HgCl (mercury monochloride) in Pm-3m, #221
functional: PBEsol+D3(BJ)
electronic density of states near the Fermi level (within about 0.2 eV): 0.746 states/eV per atom
mean Fermi speed: 4.534 10⁵ m/s
relative total energy (I4/mmm phase taken as zero): 393.2 meV atom⁻¹

BaSiO2S in P4/mmm, #123
functional: DFT-PBEsol
remark: doubtful
electronic density of states near the Fermi level (within about 0.2 eV): 0.132 states/eV per atom

PdAuSn8 in C222, #21, +1.5% axial strain in the [010] direction
functional: revPBE
electronic density of states near the Fermi level (within about 0.2 eV): 0.442 states/eV per atom

Ru2RhAl in P2/m, #10, under an applied pressure of 5 GPa
functional: DFT-PBEsol
electronic density of states near the Fermi level (within about 0.2 eV): 1.006 states/eV per atom
mean Fermi speed: 3.550 10⁵ m/s

AgInBi2 in Immm, #71, +2% (001) biaxial strain
functional: MS2
electronic density of states near the Fermi level (within about 0.2 eV): 0.516 states/eV per atom
mean Fermi speed: 8.207 10⁵ m/s

Pd4GeTi in P-6m2, #187, fixed Pd4GeSn cell
functional: DFT-PBE
electronic density of states near the Fermi level (within about 0.2 eV): 0.768 states/eV per atom

Ti3Mo2Cu5 in P3m1, #156, under an applied pressure of 5 GPa
functional: DFT (r2SCAN)
electronic density of states near the Fermi level (within about 0.2 eV): 0.894 states/eV per atom

CsCl-type RuSi in Pm-3m
functional: DFT (LDA)
remark: doubtful
electronic density of states near the Fermi level (within about 0.2 eV): 0.139 states/eV per atom

MoReS4 in Cm, #8, +0.5% (100) biaxial strain
functional: PBE+D3(BJ)
electronic density of states near the Fermi level (within about 0.2 eV): 0.462 states/eV per atom
energy difference ΔE with respect to the unstrained lattice: 0.493 meV atom⁻¹
avg. in-plane stress (+ = tension): 0.926 GPa

HfZr4C2N3 in Cm, #8
functional: DFT (r2SCAN)
electronic density of states near the Fermi level (within about 0.2 eV): 0.237 states/eV per atom

YCuCoP2 in I-4m2, #119, -1.5% axial strain in the [001] direction
functional: DFT-PBE
electronic density of states near the Fermi level (within about 0.2 eV): 0.346 states/eV per atom
energy difference ΔE with respect to the unstrained lattice: 1.593 meV atom⁻¹
uniaxial tensile stress (negative in compression): -2.332 GPa

PtNi3Si4 in Pm, #6, -0.5% (001) biaxial strain
functional: SCAN
electronic density of states near the Fermi level (within about 0.2 eV): 0.276 states/eV per atom